Calculated properties

crystal & system & theory & remark & result \\
\hline
amorphous In-Ga-Zn oxide (In:Ga:Zn = 3:2:1) & O atom (bonded to 1 In and 2 Ga; 3.20 Å from the defect) at an O vacancy (charge +2; the missing O was bonded to 1 In and 2 Ga; nearest metals In at 1.9 Å, Ga at 2.2 Å, Ga at 2.7 Å, Ga at 3.4 Å and Ga at 3.5 Å) & HSE06 on r2SCAN geometries & such values missed their lab check; a learned potential made the glass; includes a lasting rearrangement of the glass & quadrupole coupling C_Q of ¹⁷O 5.37 MHz \\
a-In-Ga-O (cation ratio In:Ga = 1:2) & O atom (bonded to 3 In and 1 Ga at 1.92 to 2.38 Å), defect-free, quenched sample 3 & DFT-r2SCAN & such values missed their lab check; a learned potential made the glass & quadrupole coupling C_Q of ¹⁷O -1.29 MHz; field-gradient asymmetry η 0.59 \\
a-In-Zn-O (cation ratio In:Zn = 1:2) & O atom (bonded to 4 In; 3.79 Å from the defect) at interstitial H (charge +1; as a hydroxyl; nearest metals Zn at 2.2 Å, In at 2.5 Å, In at 2.7 Å, Zn at 2.8 Å and Zn at 2.9 Å) & HSE06 on r2SCAN geometries & such values missed their lab check; a learned potential made the glass; the sign means little, as η is near 1 & quadrupole coupling C_Q of ¹⁷O 2.31 MHz \\
amorphous mixed oxide of indium, gallium and zinc in the atomic proportions 1:3:6 & O atom (bonded to 1 Ga and 2 Zn; to 1 In, 1 Ga and 1 Zn without the defect; 2.59 Å from the defect) at an O vacancy (charge +2; the missing O was bonded to 1 In and 3 Zn; nearest metals Zn at 2.0 Å, Zn at 2.0 Å, In at 2.4 Å, Zn at 2.5 Å and Zn at 2.9 Å) & HSE06 on r2SCAN geometries & such values missed their lab check; a learned potential made the glass & quadrupole coupling C_Q of ¹⁷O 4.05 MHz \\
Ga$_2$O$_3$ in the amorphous state & O atom (bonded to 4 Ga; to 3 Ga without the defect; 3.49 Å from the defect) at an O vacancy with one H 2.9 Å away (charge -1; as H on metal; the missing O was bonded to 3 Ga; the metals nearest to the vacant site are Ga at 1.3 Å, Ga at 1.6 Å, Ga at 2.6 Å, Ga at 3.5 Å and Ga at 3.5 Å) & HSE06 on r2SCAN geometries & such values missed their lab check; a learned potential made the glass; metals trap two of the electrons & quadrupole coupling C_Q of ¹⁷O 2.69 MHz \\
a-In-Zn-O (cation ratio In:Zn = 5:1) & O atom (of a hydroxyl; neighbours In at 2.18 Å (which has 4 O), In at 2.32 Å (6 O), In at 2.32 Å (6 O); H at 0.979 Å; 0.98 Å from the defect) at interstitial H (charge -1; as a hydroxyl; nearest metals In at 2.4 Å, In at 2.7 Å, In at 2.8 Å, In at 2.8 Å and Zn at 3.2 Å) & LAK on r2SCAN geometries & such values missed their lab check; a learned potential made the glass; it may ionize in a larger cell; metals trap two of the electrons, and in HSE06 such forms are almost never as stable as charge +1; includes a lasting rearrangement of the glass & quadrupole coupling C_Q of ¹⁷O -5.83 MHz; field-gradient asymmetry η 0.27 \\
a-Ga-Zn-O (cation ratio Ga:Zn = 1:1) & O atom (bonded to 2 Ga and 1 Zn; 3.13 Å from the defect) at interstitial H (charge -1; as H on metal; nearest metals Zn at 1.6 Å, Zn at 1.7 Å, Ga at 2.8 Å, Ga at 3.3 Å and Zn at 3.4 Å) & LAK on r2SCAN geometries & such values missed their lab check; a learned potential made the glass; usually not the lowest form at this charge; includes a lasting rearrangement of the glass & quadrupole coupling C_Q of ¹⁷O 4.69 MHz \\
a-In-Zn-O (cation ratio In:Zn = 1:3) & O atom (bonded to 3 In and 1 Zn; 3.77 Å from the defect) at an O vacancy (charge +2; the missing O was bonded to 2 In and 2 Zn; nearest metals In at 2.4 Å, In at 2.5 Å, Zn at 2.5 Å, Zn at 2.9 Å and Zn at 2.9 Å) & HSE06 on r2SCAN geometries & such values missed their lab check; a learned potential made the glass & quadrupole coupling C_Q of ¹⁷O 3.52 MHz \\
a-Ga-Zn-O (cation ratio Ga:Zn = 1:5) & O atom (bonded to 1 Ga and 3 Zn; 3.88 Å from the defect) at interstitial H (charge -1; as a hydroxyl; nearest metals Zn at 2.3 Å, Zn at 2.3 Å, Zn at 2.4 Å, Zn at 2.4 Å and Zn at 2.5 Å) & DFT-r2SCAN & such values missed their lab check; a learned potential made the glass; it may ionize in a larger cell; metals trap two of the electrons, and in HSE06 such forms are almost never as stable as charge +1; includes a lasting rearrangement of the glass & quadrupole coupling C_Q of ¹⁷O -2.61 MHz; field-gradient asymmetry η 0.41 \\
amorphous mixed oxide of indium, gallium and zinc in the atomic proportions 2:3:1 & O atom (bonded to 2 In and 1 Ga; 2.80 Å from the defect) at an O vacancy holding one H (charge +1; as H on metal; the missing O was bonded to 1 In, 1 Ga and 2 Zn; nearest metals Zn at 1.9 Å, Zn at 2.0 Å, Ga at 2.1 Å, In at 2.4 Å and In at 3.3 Å) & LAK on r2SCAN geometries & such values missed their lab check; a learned potential made the glass & quadrupole coupling C_Q of ¹⁷O 5.56 MHz \\
a-In-Ga-O (cation ratio In:Ga = 1:5) & O atom (bonded to 3 Ga; 2.56 Å from the defect) at an O vacancy holding one H (charge -1; as H on metal; the missing O was bonded to 3 Ga; nearest metals Ga at 1.8 Å, Ga at 1.8 Å, Ga at 2.0 Å, Ga at 3.3 Å and Ga at 3.6 Å) & LAK on r2SCAN geometries & such values missed their lab check; a learned potential made the glass; metals trap two of the electrons, and in HSE06 such forms are almost never as stable as charge +1 & quadrupole coupling C_Q of ¹⁷O 5.48 MHz \\
InGaZnO$_4$ (amorphous, quench rate = 3 K/ps) & O atom (bonded to 1 In, 1 Ga and 1 Zn; 2.51 Å from the defect) at an O vacancy holding two H (charge +2; as one H on metal and a hydroxyl; the missing O was bonded to 2 In and 2 Zn; nearest metals In at 2.1 Å, In at 2.1 Å, Zn at 2.2 Å, Zn at 2.5 Å and Ga at 3.4 Å) & DFT-r2SCAN & such values missed their lab check; a learned potential made the glass & quadrupole coupling C_Q of ¹⁷O 4.47 MHz; field-gradient asymmetry η 0.19 \\